DFT results

r2SCAN+rVV10 run on a free-standing (100) film of 6 cation layers cut from monoclinic (P21/c) HfO2, with 2 × (O replaced by NH) on each face per 27 Å² cell (remark: not checked against measurements; sensitive to the arrangement of H) finished: magnitude of the difference between its faces' vacuum levels = 0.00 eV, change in ionisation energy from the bare film (from the bulk band edge, mean of both faces) = -1.78 eV
r2SCAN+rVV10 run on a free-standing (101) film of 6 cation layers cut from rutile (P42/mnm) TiO2, 2×1 cell, with 2 HF taken up on each face per 50 Å² cell (remark: not checked against measurements; sensitive to the arrangement of H) finished: magnitude of the difference between its faces' vacuum levels = 0.00 eV, change in ionisation energy from the bare film (from the bulk band edge, mean of both faces) = 0.82 eV
LDA on r2SCAN+rVV10 geometries run on m-Hf0.5Zr0.5O2 (001) slab in vacuum (P21/c, 6 cation layers), hafnium and zirconium occupying alternate planes, 2 NH3 added to each face of the 27 Å² cell (remark: not checked against measurements; sensitive to the arrangement of H) finished: magnitude of the difference between its faces' vacuum levels = 0.15 eV
r2SCAN+rVV10 run on 8-cation-layer α-Al2O3(01-12) slab (corundum, R-3c) in vacuum, top and bottom surfaces each with 2 H2O added per 24 Å², Miller indices of the 4.8 × 4.8 × 13.0 Å cell (remark: not checked against measurements; sensitive to the arrangement of H) finished: magnitude of the difference between its faces' vacuum levels = 0.01 eV, change in ionisation energy from the bare film (from the bulk band edge, mean of both faces) = -0.51 eV